We ran r2SCAN+rVV10 on cubic O3 Ta1 Tl1 in Pm-3m and found that its largest principal effective mass of holes is 0.513 m_0, its separation ΔE between the top valence band and the next lower band at the hole band edge is 2.49 eV and its electron Fermi surface complexity factor is 19.9.
We ran r2SCAN+rVV10 on hexagonal Al3 B1 C1 in P63/mmc and found that its largest principal effective mass of holes is 3.76 m_0, its separation ΔE between the top valence band and the next lower band at the hole band edge is 0.00 eV, its smallest splitting between the lowest and next conduction bands near the conduction band minimum is 0.28 eV, its minimum energy spacing between the highest and second-highest valence bands near the band edge is 0.00 eV and its limited electron density-of-states effective mass is 0.66 m_0.
We ran r2SCAN meta-GGA on HfSn2O4 in P21/c and found that its largest principal effective mass of holes is 2.79 m_0, its separation ΔE between the top valence band and the next lower band at the hole band edge is 1.23 eV, its smallest splitting between the lowest and next conduction bands near the conduction band minimum is 1.13 eV and its minimum energy spacing between the highest and second-highest valence bands near the band edge is 0.45 eV.
When trigonal Br1 In1 Se1 in P3m1 is calculated with r2SCAN+rVV10, the largest principal effective mass of holes is 3.16 m_0, the separation ΔE between the top valence band and the next lower band at the hole band edge is 0.00 eV, the smallest splitting between the lowest and next conduction bands near the conduction band minimum is 3.57 eV, the minimum energy spacing between the highest and second-highest valence bands near the band edge is 0.00 eV and the mean in-plane effective mass of electrons me* is 0.18 m_0.
We ran r2SCAN+rVV10 on monoclinic As2 Hg5 I4 in P21 and found that its largest principal effective mass of holes is 7.22 m_0, its separation ΔE between the top valence band and the next lower band at the hole band edge is 0.09 eV, its smallest splitting between the lowest and next conduction bands near the conduction band minimum is 1.45 eV, its minimum energy spacing between the highest and second-highest valence bands near the band edge is 0.00 eV, its energy of the lowest opposite-spin conduction state above the conduction band minimum is 0.00 eV and its abs(Ev↑ − Ev↓) is 0.00 eV.
We ran r2SCAN meta-GGA on rhombohedral O6 Sb1 Sr2 Tl1 in R-3 and found that its largest principal effective mass of holes is 2.44 m_0, its separation ΔE between the top valence band and the next lower band at the hole band edge is 0.13 eV, its smallest splitting between the lowest and next conduction bands near the conduction band minimum is 4.27 eV, its minimum energy spacing between the highest and second-highest valence bands near the band edge is 0.00 eV, its energy of the lowest opposite-spin conduction state above the conduction band minimum is 0.00 eV and its abs(Ev↑ − Ev↓) is 0.00 eV.
When monoclinic Ca1 I1 S2 Sb1 in C2/m is calculated with r2SCAN meta-GGA, the largest principal effective mass of holes is 2.97 m_0, the separation ΔE between the top valence band and the next lower band at the hole band edge is 0.18 eV, the smallest splitting between the lowest and next conduction bands near the conduction band minimum is 0.75 eV, the minimum energy spacing between the highest and second-highest valence bands near the band edge is 0.04 eV and the average in-plane hole effective mass (r2SCAN) is 1.10 m_0.
When tetragonal Cd2 I2 Te1 in I-4m2 is calculated with r2SCAN+rVV10, the largest principal effective mass of holes is 1.35 m_0, the separation ΔE between the top valence band and the next lower band at the hole band edge is 0.00 eV, the smallest splitting between the lowest and next conduction bands near the conduction band minimum is 1.66 eV, the minimum energy spacing between the highest and second-highest valence bands near the band edge is 0.00 eV and the mean in-plane effective mass of electrons me* is 0.20 m_0.
We ran r2SCAN meta-GGA on monoclinic Be1 S4 Zn3 in Pm and found that its largest principal effective mass of holes is 1.73 m_0, its separation ΔE between the top valence band and the next lower band at the hole band edge is 0.07 eV, its smallest splitting between the lowest and next conduction bands near the conduction band minimum is 0.46 eV and its minimum energy spacing between the highest and second-highest valence bands near the band edge is 0.02 eV.
When orthorhombic Na1 P1 Zn1 in Pnma is calculated with r2SCAN meta-GGA, the largest principal effective mass of holes is 1.00 m_0, the separation ΔE between the top valence band and the next lower band at the hole band edge is 0.05 eV, the smallest splitting between the lowest and next conduction bands near the conduction band minimum is 0.00 eV, the minimum energy spacing between the highest and second-highest valence bands near the band edge is 0.00 eV and the larger of the average electron and hole effective masses is 0.77 m_0.
When ZnSc2S4 in Fd-3m is calculated with r2SCAN meta-GGA, the largest principal effective mass of holes is 0.79 m_0, the separation ΔE between the top valence band and the next lower band at the hole band edge is 0.00 eV, the smallest splitting between the lowest and next conduction bands near the conduction band minimum is 0.88 eV and the minimum energy spacing between the highest and second-highest valence bands near the band edge is 0.00 eV.
We ran r2SCAN+D4 on trigonal Hf1 O6 Sb2 in P3 and found that its largest principal effective mass of holes is 0.81 m_0, its DOS effective mass md* for holes is 0.64 m_0, its separation ΔE between the top valence band and the next lower band at the hole band edge is 1.86 eV and its minimum energy spacing between the highest and second-highest valence bands near the band edge is 1.76 eV.